Simulation summary

## melt-quenched amorphous Te-Sb-In-S (20 at.% Sb, 18 at.% In and 10 at.% S, balance Te)
r²SCAN with HSE06's shift results
remark: a learned potential made the glass
refractive index at 1550 nm: 3.890